We ran LAK on r²SCAN geometries on SiGe (space group F-43m) doped with 7.3×10²⁰ cm⁻³ V occupying 3.12% of the Ge sublattice (ordered alloy, periodic array of neutral dopants, at the undoped r2SCAN lattice, no spin-orbit coupling) (remark: not checked against measurements) and found that its rigid-band E_V − E_F of the undoped host at the same hole density is 0.289 eV and its N(E_F) of the undoped host with rigid bands at the same hole concentration is 4.1e+21 per eV per cm³.

We ran r2SCAN meta-GGA on arsenic-doped ZnSe (F-43m) with a dopant concentration of 6.9×10²⁰ atoms/cm³ (3.12% of the selenium replaced) (periodic array of neutral dopants, at the undoped r2SCAN lattice, no spin-orbit coupling) (remark: not checked against measurements) and found that its rigid-band E_V − E_F of the undoped host at the same hole density is 0.143 eV and its N(E_F) of the undoped host with rigid bands at the same hole concentration is 7.3e+21 per eV per cm³.

We ran HSE06 on r²SCAN geometries on InAlP2 in the P-4m2 structure with 6.25% substitution of Al by Cd (6.8×10²⁰ cm⁻³) (ordered alloy, periodic array of neutral dopants, at the undoped r2SCAN lattice, no spin-orbit coupling) (remark: not checked against measurements) and found that its hole Fermi energy (E_v − E_F) with the acceptors replaced by host atoms and their holes compensated by jellium is 0.233 eV.

When cubic BN (F-43m) with a 6.25% Mg fraction on the B sublattice (5.3×10²¹ cm⁻³) (periodic array of neutral dopants, at the undoped r2SCAN lattice, no spin-orbit coupling) is calculated with r2SCAN meta-GGA (remark: not checked against measurements), the hole Fermi energy (E_v − E_F) with the acceptors replaced by host atoms and their holes compensated by jellium is 0.501 eV.

When magnesium-doped AlP (F-43m) with a dopant concentration of 3.8×10²⁰ atoms/cm³ (1.56% of the aluminum replaced) (periodic array of neutral dopants, at the undoped r2SCAN lattice, no spin-orbit coupling) is calculated with LAK on r²SCAN geometries (remark: not checked against measurements), the E_V − E_F is 0.069 eV and the E_C − E_F is 2.420 eV.

When S-site-doped 2H-WS2 (P63/mmc) with an atomic ratio Sb/(S + Sb) of 1% (3.7×10²⁰ cm⁻³) (bulk layered crystal, periodic array of neutral dopants, at the undoped r2SCAN+rVV10 lattice, no spin-orbit coupling) is calculated with LAK on r²SCAN+rVV10 geometries (remark: not checked against measurements), the hole Fermi energy (E_v − E_F) with the acceptors replaced by host atoms and their holes compensated by jellium is 0.277 eV.

When tin-doped GaSb (F-43m) with a dopant concentration of 5.5×10²⁰ atoms/cm³ (3.12% of the antimony replaced) (periodic array of neutral dopants, at the undoped r2SCAN+rVV10 lattice, no spin-orbit coupling) is calculated with LAK on r²SCAN geometries (remark: not checked against measurements), the E_V − E_F is 0.247 eV and the E_C − E_F is 0.976 eV.

We ran HSE06 on r²SCAN geometries on AlP (F-43m) with Be on 1.56% of the Al sites (3.8×10²⁰ cm⁻³) (periodic array of neutral dopants, at the undoped r2SCAN lattice, no spin-orbit coupling) (remark: not checked against measurements) and found that its hole Fermi energy (E_v − E_F) with the acceptors replaced by host atoms and their holes compensated by jellium is 0.086 eV.

When lithium-doped ZnSe (F-43m) with a dopant concentration of 3.4×10²⁰ atoms/cm³ (1.56% of the zinc replaced) (periodic array of neutral dopants, at the undoped r2SCAN lattice, no spin-orbit coupling) is calculated with r2SCAN meta-GGA (remark: not checked against measurements), the hole Fermi energy (E_v − E_F) with the acceptors replaced by host atoms and their holes compensated by jellium is 0.091 eV.

We ran HSE06 on r²SCAN geometries on beryllium-doped SiGe (F-43m) with a dopant concentration of 7.3×10²⁰ atoms/cm³ (3.12% of the germanium replaced) (ordered alloy, periodic array of neutral dopants, at the undoped r2SCAN lattice, no spin-orbit coupling) (remark: not checked against measurements) and found that its hole Fermi energy (E_v − E_F) with the acceptors replaced by host atoms and their holes compensated by jellium is 0.454 eV.

We ran r2SCAN meta-GGA on ZnSe (F-43m) with Cu on 6.25% of the Zn sites (1.4×10²¹ cm⁻³) (periodic array of neutral dopants, at the undoped r2SCAN lattice, no spin-orbit coupling) (remark: not checked against measurements) and found that its rigid-band E_V − E_F of the undoped host at the same hole density is 0.225 eV and its N(E_F) of the undoped host with rigid bands at the same hole concentration is 9.5e+21 per eV per cm³.

When bulk ZnTe (F-43m) in which Na substitutes for 6.25% of the Zn (N_Na = 1.1×10²¹ cm⁻³) (periodic array of neutral dopants, at the undoped r2SCAN+rVV10 lattice, no spin-orbit coupling) is calculated with HSE06 on r²SCAN geometries (remark: not checked against measurements), the hole Fermi energy (E_v − E_F) with the acceptors replaced by host atoms and their holes compensated by jellium is 0.260 eV.

When C_P-doped InAlP2 (P-4m2) at 6.25% site fraction, 1.4×10²¹ C/cm³ (ordered alloy, periodic array of neutral dopants, at the undoped r2SCAN lattice, no spin-orbit coupling) is calculated with LAK on r²SCAN geometries (remark: not checked against measurements), the hole Fermi energy (E_v − E_F) with the acceptors replaced by host atoms and their holes compensated by jellium is 0.279 eV.

We ran r²SCAN on r²SCAN+rVV10 geometries on 2H-WSe2 (P63/mmc) with V on 4.17% of the W sites (6.7×10²⁰ cm⁻³) (bulk layered crystal, periodic array of neutral dopants, at the undoped r2SCAN+rVV10 lattice, no spin-orbit coupling) (remark: not checked against measurements) and found that its rigid-band E_V − E_F of the undoped host at the same hole density is 0.294 eV and its N(E_F) of the undoped host with rigid bands at the same hole concentration is 5.3e+21 per eV per cm³.

We ran LAK on r²SCAN geometries on tin-doped InSb (F-43m) with a dopant concentration of 4.5×10²⁰ atoms/cm³ (3.12% of the antimony replaced) (periodic array of neutral dopants, at the undoped r2SCAN+rVV10 lattice, no spin-orbit coupling) (remark: not checked against measurements) and found that its hole Fermi energy (E_v − E_F) with the acceptors replaced by host atoms and their holes compensated by jellium is 0.198 eV.